Simulation summary

## cubic LaB₆(111) on top of trigonal InSiTe₃(0001)
r2SCAN+rVV10 with HSE06 band edges results
remark: this method failed a lab check: a barrier's change between two metals on one substrate
n-SBH: 0.112 eV
p-SBH: 0.761 eV

## GeNbTe₆ (space group C2/m, no. 12)
r2SCAN results
relative mass increase Δm/m0 for the first Al uptake step: 1.2 %

## monolayer ZrSe2 on TaS2
r2SCAN+rVV10 results
unrelaxed work of separation W_sep: 0.267 J/m²
vertical distance between the monolayer and the surface: 3.31 Å
contact work function: 6.13 eV
vacuum-level shift ΔE_vac upon sheet adsorption: -0.179 eV

## rhombohedral CaPtF₆(011̄2) covered by rhombohedral RbTbS₂(101̄4)
r2SCAN+rVV10 results
W_sep: 0.775 J/m²
shortest interatomic distance across the interface: 2.26 Å
interface dipole potential: -1.08 eV

## GaSe on WS2
HSE06 with r2SCAN's spin-orbit shift results
calculated band gap of WS₂: 2.04 eV
calculated band gap of GaSe: 2.98 eV

## ZnSTe (Te fraction 0.9375)/In₀.₁₂₅Al₀.₈₇₅P₀.₁₈₇₅Sb₀.₈₁₂₅ heterojunction, strained to GaAs₀.₁₂₅Sb₀.₈₇₅ (110)
HSE06 + spin-orbit coupling results
VBM of ZnS₀.₀₆₂₅Te₀.₉₃₇₅ relative to In₀.₁₂₅Al₀.₈₇₅P₀.₁₈₇₅Sb₀.₈₁₂₅: -0.398 eV
calculated band gap of ZnS₀.₀₆₂₅Te₀.₉₃₇₅: 1.92 eV
calculated band gap of In₀.₁₂₅Al₀.₈₇₅P₀.₁₈₇₅Sb₀.₈₁₂₅: 1.36 eV

## Pnma PdSi(101) on C2/m Zn2V2O7(111)
r2SCAN+rVV10 results
shortest interatomic distance across the interface: 1.68 Å
interface dipole potential: -0.556 eV

## monoclinic Te₂O₅(100) covered by fcc Cu(111)
r2SCAN+rVV10 results
remark: this method failed a lab check: work of separation
W_sep: 1.82 J/m²

## monoclinic MnPS₃(001) covered by hexagonal NbN(101̄1)
r2SCAN+rVV10 results
shortest interatomic distance across the interface: 2.39 Å
interface dipole potential: -1.15 eV

## P63mc AlN(10-10) on P6322 BaAl2O4(0001)
r2SCAN+rVV10 with HSE06 band edges results
VBM of AlN relative to BaAl₂O₄: 1.03 eV
CBM of AlN relative to BaAl₂O₄: 1.04 eV

## trigonal SrMg₂As₂(0001) covered by fcc Pd(110)
r2SCAN+rVV10 results
remark: this method failed a lab check: work of separation
W_sep: 2.76 J/m²

## Ba0.5Ca0.5ZrO3/La0.5Bi0.5In0.5Y0.5O3 on La0.5Bi0.5In0.5Y0.5O3(001)
a dielectric-dependent hybrid + spin-orbit coupling results
VBM of Ba₀.₅Ca₀.₅ZrO₃ relative to La₀.₅Bi₀.₅In₀.₅Y₀.₅O₃: -1.04 eV
calculated band gap of Ba₀.₅Ca₀.₅ZrO₃: 5.54 eV
calculated band gap of La₀.₅Bi₀.₅In₀.₅Y₀.₅O₃: 4.21 eV

## PtTeSe on Mo0.25W0.75S2
r2SCAN+rVV10 with HSE06 band edges results
CBM of PtTeSe relative to Mo₀.₂₅W₀.₇₅S₂: -0.585 eV

## PtTeSe/Mo₀.₇₅W₀.₂₅Se₂ heterobilayer
HSE06 with r2SCAN's spin-orbit shift results
calculated band gap of Mo₀.₇₅W₀.₂₅Se₂: 1.78 eV
calculated band gap of PtTeSe: 1.13 eV

## tetragonal NbP(103) on top of rhombohedral ScBO₃(101̄4)
r2SCAN+rVV10 with HSE06 band edges results
remark: this method failed a lab check: a barrier's change between two metals on one substrate
n-SBH: 2.35 eV
p-SBH: 3.96 eV

## Be₃Nb in contact with a-ZrO₂
r2SCAN with HSE06 band edges results
remark: a learned potential made the glass; doubtful
p-SBH: 4.06 eV